{"compound": "alpha-Al2O3", "space_group": "R-3c", "system": "Ba on Al's site, charge -1, Ba relaxed off the site, no free-carrier scattering, 1e20 defects/cm³", "method": "r2SCAN + T-matrix and Boltzmann transport", "remark": "this method missed its lab check on dopants that give free carriers", "mean inverse phonon lifetime at 2 THz from the defect mass difference alone [ns⁻¹]": 1.7, "mean inverse phonon lifetime at 3 THz from the defect mass difference alone [ns⁻¹]": 18, "mean inverse phonon lifetime at 4 THz from the defect mass difference alone [ns⁻¹]": 210, "mean inverse phonon lifetime at 6 THz from the defect mass difference alone [ns⁻¹]": 120, "mean inverse phonon lifetime at 8 THz from the defect mass difference alone [ns⁻¹]": 75, "mean inverse phonon lifetime at 12 THz from the defect mass difference alone [ns⁻¹]": 43}
{"compound": "gaseous TaI2", "system": "name: tantalum diiodide", "method": "ωB97M-V without VV10//ωB97X-D3(BJ)", "remark": "a ground state's spin is unsure", "total dipole moment [D]": 0.00}
{"compound": "interstitial H near the interface of amorphous HfO2 on amorphous InGaZnO4", "system": "1.9 Å into the amorphous InGaZnO4 from interface 1, bonded to 1 O at charge +1, bonded to 1 O at charge -1", "method": "HSE06", "remark": "one site in one model; one charge is only metastable; the H stays a proton, with its electrons on the stack's own atoms; a charge may be bound only by the small cell; its depth differs with its charge; this method missed its lab check", "+1/0 trap level above the valence band edge of amorphous InGaZnO4 [eV]": 3.72, "trap level (+1/0) below E_C of a-InGaZnO4 [eV]": -1.09, "+1/0 trap level above the valence band edge of amorphous HfO2 [eV]": 3.46, "trap level (+1/0) below E_C of a-HfO2 [eV]": 2.09}
{"compound": "bridged organosilica glass (SiCOH) with 25% CH2 and 75% O bridges (simulated as Si32C16O48H32)", "system": "reaction Si-C + H2O → Si-OH + H-C of one molecule with one Si-C bond, one representative site, d(Si–C) = 1.86 Å, attacked Si bound to 3 O + 1 C, leaving C to 2 H + 2 Si, ∠Si–C–X = 106°, 109°, 117°", "method": "rev-vdW-DF2 on r2SCAN+rVV10 geometries", "remark": "not checked against measurements; the glass is a bond-switching model", "energy of the pre-reaction complex relative to the gas-phase molecule and the bare glass [eV]": -0.37}
{"compound": "N2OSi2", "space_group": "Cmc2_1", "system": "Zn substitutional on Si (ZnSi), defect charge +1, electron spin 3/2, point symmetry ~C1", "method": "r2SCAN on HSE06 geometries", "remark": "not fully relaxed", "combined contribution of all nitrogen atoms to the net spin magnetisation [electrons]": 2.67, "combined contribution of all oxygen atoms to the net spin magnetisation [electrons]": 0.28, "combined contribution of all silicon atoms to the net spin magnetisation [electrons]": -0.01, "combined contribution of all zinc atoms to the net spin magnetisation [electrons]": 0.07}
{"compound": "amorphous In-Ga-Zn oxide (In:Ga:Zn = 1:1:2)", "system": "O atom (bonded to 1 In and 2 Zn; 2.94 Å from the defect) at interstitial H (charge -1; as H on metal; nearest metals Zn at 1.7 Å, Zn at 1.9 Å, In at 2.2 Å, Zn at 2.7 Å and Ga at 3.5 Å)", "method": "r2SCAN", "remark": "not checked against measurements; a learned potential made the glass; usually not the lowest form at this charge; without the cell's charged background, about 0.2 eV higher per unit of positive charge; with the core hole its sign may differ", "initial-state ΔBE(O 1s) vs. the O mean in the defect-free film [eV]": -0.67, "O 1s binding energy shift in the initial-state approximation, relative to the same atom without the defect [eV]": -0.29}
{"compound": "the gas-phase ion-pair formation e⁻ + NbOF2 → NbOF⁺ + F⁻ + e⁻", "method": "ωB97M-V//ωB97X-D3(BJ)", "remark": "not checked against measurements", "thermochemical threshold at 0 K [eV]": 10.95}
{"compound": "substrate-free HfO2 film 7 cation layers thick, cut parallel to the (001) plane of the monoclinic P21/c crystal", "system": "without adsorbed species", "method": "one-shot HSE06 on r2SCAN+rVV10 orbitals and geometries", "remark": "not checked against measurements; the k-mesh can miss a band edge", "electron affinity from the bulk CBM, averaged over both surfaces [eV]": 2.75}
{"compound": "A-La2O3", "system": "migration of the H interstitial, path: the lowest for long-range travel within one plane, charge +1", "method": "PBEsol", "remark": "a rival form or path lies close; not checked against measurements", "lowest principal value of the migration dipole tensor, P_saddle − ⟨P_ground⟩ with the ground state averaged over its orientations (positive when it dilates the lattice) [eV]": -7.1, "intermediate principal value of the saddle-point elastic dipole tensor relative to the orientation-averaged ground state (positive = expansive) [eV]": -3.9, "largest principal value of the saddle-point elastic dipole tensor relative to the orientationally averaged ground-state dipole tensor (positive for lattice expansion) [eV]": 3.8}
{"compound": "a-InGaZnO (In:Ga:Zn = 2:1:1)", "system": "In atom (with a share of the trapped electrons; neighbours O at 2.10, 2.11, 2.13 and 2.54 Å; nearest metal In at 2.98 Å; 1.7 Å from the defect) at an O vacancy (charge 0; the missing O was bonded to 4 In; nearest metals In at 1.7 Å, In at 1.9 Å, In at 2.4 Å, In at 2.7 Å and In at 3.6 Å)", "method": "HSE06 on r2SCAN geometries", "remark": "such values missed their lab check, which had only other elements; a learned potential made the glass", "¹¹⁵In quadrupole coupling C_Q (eQV_zz/h) [MHz]": -181, "asymmetry parameter η of the electric field gradient tensor": 0.75}
{"compound": "Ga2O3 (amorphous)", "system": "Ga atom (with a share of the trapped electrons; neighbours O at 1.90, 1.90, 1.92 and 2.25 Å; nearest metal Ga at 2.48 Å; 1.78 Å from the defect) at an O vacancy (charge 0; the missing O was bonded to 4 Ga; nearest metals Ga at 1.5 Å, Ga at 1.8 Å, Ga at 2.3 Å, Ga at 2.3 Å and Ga at 3.4 Å)", "method": "LAK ΔSCF on r2SCAN geometries", "remark": "not checked against measurements; a learned potential made the glass", "E_B(Ga 2p) − ⟨E_B(Ga 2p, defect-free film)⟩ [eV]": -0.67}
{"compound": "bare Si(100), with buckled dimers (p(2×2))", "system": "Cl atom (bonded to Si of the surface) of reacted SiH2Cl2 (split into ClH2Si (on Si) and Cl (on Si)), coverage 0.85 per nm²", "method": "r2SCAN on r2SCAN+rVV10 geometries", "remark": "other products may be lower", "ground-state Bader charge of Cl [e]": -0.77, "Bader charge on core-ionised Cl, counting the hole's positive charge [e]": -0.03, "Bader electrons gained by the adsorbate upon core-hole creation (overestimates the charge transfer)": 0.11}
{"compound": "interstitial B at the coincidence interface of C54 TiSi2(001) with bcc Ta(110)", "system": "most stable interstitial site, one solute atom per 1.18 nm², matched at 6:15 surface cells, rotated by 10.7°, Ta strained by 1.6% and 0.2%, with a the shortest axis and c the longest", "method": "r2SCAN", "remark": "not checked against measurements; an idealized interface, with no sites tried inside the Ta", "solute segregation energy from a bulk interstitial position in TiSi2 (negative for binding) [eV]": -1.01}
{"compound": "amorphous InGaZnO4 of low density (5.53 g/cm³)", "system": "O atom (bonded to 1 In, 1 Ga and 1 Zn; to 2 In, 1 Ga and 1 Zn without the defect; 3.95 Å from the defect) at interstitial H (charge +1; as a hydroxyl; nearest metals In at 2.6 Å, In at 2.6 Å, Ga at 2.8 Å, Zn at 3.1 Å and In at 3.1 Å)", "method": "HSE06 on r2SCAN geometries", "remark": "such values missed their lab check; a learned potential made the glass; includes a lasting rearrangement of the glass", "oxygen-17 quadrupolar coupling C_Q [MHz]": 4.36}
{"compound": "a-InGaZnO (In:Ga:Zn = 2:1:2)", "system": "O atom (of a hydroxyl; neighbours Zn at 1.96 Å (which has 4 O), Zn at 2.28 Å (5 O), In at 2.53 Å (6 O); H at 0.968 Å; 0.97 Å from the defect) at interstitial H (charge -1; as a hydroxyl; nearest metals Zn at 2.5 Å, In at 2.6 Å, Ga at 2.6 Å, Zn at 2.6 Å and Zn at 2.7 Å)", "method": "LAK ΔSCF on r2SCAN geometries", "remark": "a learned potential made the glass; it may ionize in a larger cell; metals trap two of the electrons, and in HSE06 such forms are almost never as stable as charge +1; without the cell's charged background, about 0.2 eV higher per unit of positive charge", "E_B(O 1s) − ⟨E_B(O 1s, defect-free film)⟩ [eV]": 0.58}
{"compound": "Rh adatom on free-standing 1H-MoS2 monolayer with a θ = 21.8° 5-7 tilt GB featuring S-S bonds", "method": "RPBE on r2SCAN+rVV10 geometries", "remark": "the same calculation in r2SCAN+rVV10 missed its lab check", "depth of the deepest binding site below the free-atom energy (positive if bound) [eV]": 5.27, "transition-state energy relative to the isolated atom, for passage through the sheet [eV]": -3.56, "relative energy of the deepest site (zero: adatom on pristine sheet) [eV]": -2.91, "transition-state energy for passing through the sheet, relative to an adatom on the pristine sheet [eV]": -1.21}